Formula, Space group, Case, Theory, Magnetic-ion contribution to the states at the poorer edge of the DMFT gap (0 if there is no gap or a wide band sets it) [%]
VTeS, P21/m, "double counting: fixed, kelvin: 600", PBEsol+DMFT at 600 K with a fixed double counting, 0.0